Computed values

formula  symmetry  case  method  remark  surface energy [J/m2]
BaRhSn  P4/nmm  (001) surface  r2SCAN  -  0.21
CaPtCu  Pnma  (101) facet  r2SCAN+rVV10  -  1.15
ZnMoN₂  P6₃mc  (101̄3) facet  r2SCAN+rVV10  -  2.53
TlMo₃Se₃  P6₃/m  (213̄0) facet  r2SCAN  -  0.17
Zr7Pt3  P63mc  (10-10) surface  r2SCAN  -  1.61
YTe3  Cmcm  (010) surface  r2SCAN+rVV10  -  0.18
pyrochlore Y₂Ti₂O₇  -  (111) facet  r2SCAN  -  1.26
Pd₂AuBi  P4/mmm  (101) facet  r2SCAN+rVV10  perhaps lowered by a distortion  0.91